First-principles data

compound & case & functional & remark & ¹¹⁵In quadrupolar coupling constant C_Q [MHz] & EFG asymmetry parameter η \\
\hline
amorphous InGaZnO₄ quenched at 270 K/ps & In atom (bonded to 6 O; 3.86 Å from the defect) at an O vacancy (charge 0; the missing O was bonded to 1 In, 1 Ga and 2 Zn; nearest metals Ga at 1.5 Å, Zn at 1.8 Å, In at 2.3 Å, Zn at 2.6 Å and Ga at 3.4 Å) & r2SCAN meta-GGA & such values missed their lab check, which had only other elements; a learned potential made the glass; the structure isn't a minimum in HSE06; includes a lasting rearrangement of the glass & 140 & 0.48 \\